Simulation summary

Crystal	Symmetry	Method	Remark	Energy of mixing from Ag and In in the P63/mmc structure [meV/atom]
In7Ag	P-6m2	HSE03	doubtful: the cell and its end members may not have kept one structure	26.96
AgIn	Pmma	PET-OMat-S (machine-learned potential)	-	-15.97